Calculated properties

Compound & Space group & Case & Functional & Remark & Incompressibility [GPa] \\
\hline
Al2GaIn2N5 & R3m & - & GGA-PBEsol & - & 165 \\
Ga2Mg6N & Fm-3m & - & HSE06 & - & 57 \\
CaSc2Ir3 & P4/mmm & - & HSE06 & - & 138 \\
KNa2AuSe2 & Pnnm & - & HSE06 & - & 20 \\
CaBaOTe & P63mc & - & GGA-PBEsol & - & 40 \\
ZrTi3Au4Al4 & C2/m & - & EAM (force field) & doubtful: it relaxed to a cell whose proportions differ from the given one's by over 8% & 89 \\
W2Ta2C3 & C2/m & - & GGA-PBEsol & - & 315 \\
YBiV2O8 & I-4m2 & - & PET-OMAD-S (machine-learned potential) & - & 125 \\
MnCd2I5Cl & Cm & - & rVV10 & - & 20 \\
Cr6AlGa2C3 & C2/m & - & GGA-PBEsol & - & 187 \\
W2BiAuO8 & P-1 & - & HSE06 & - & 99 \\
Au4Pt3Ni & R-3m & - & GGA-PBEsol & - & 218 \\
BaSr3AsBiO & I4mm & - & GGA-PBEsol & - & 41 \\
RuAu & P-3m1 & - & PET-OMAD-S (machine-learned potential) & - & 212 \\
PdV2SrS8 & P-3 & - & LDA+U & - & 50 \\
K2NaLiS2 & P-4m2 & - & PET-OMat-S (machine-learned potential) & - & 25 \\
MgCd4Te5 & Imm2 & - & PET-OMat-S (machine-learned potential) & - & 35 \\
AlSc2LuO6 & R3 & - & MACE-MPA-0 (machine-learned potential) & - & 179 \\
NiNaCl3 & R-3 & - & MACE-MPA-0 (machine-learned potential) & - & 31 \\
Pb4CaS5 & I4/m & - & GGA-PBEsol & - & 60 \\
SnAu2Cu3 & C2/m & - & GGA-PBEsol & - & 130 \\
Ag2PdBr6 & P-31m & - & GGA-PBEsol & - & 54 \\
delafossite silver aluminate & R-3m & 6 GPa & r²SCAN & - & 202 \\
Zn4CsP2As & P4/mmm & - & GGA-PBEsol & - & 43 \\